We ran RPBE on diffusion of the interstitial F along the coincidence interface of Si-terminated CoSi2(111) with β-Si3N4(0001) (4:1 supercell match, relative rotation 0°, with the strain (-1.2% and -1.2%) applied to Si$_3$N$_4$) (remark: the same calculation in r2SCAN missed its lab check; an idealized interface; some host atoms leave their sites in the lowest form; depends on the coverage, as the cell is narrow) and found that its excess migration barrier over bulk for the easiest direction is -0.05 eV and its migration barrier in the easiest direction minus the bulk's, plus the segregation energy is -1.65 eV.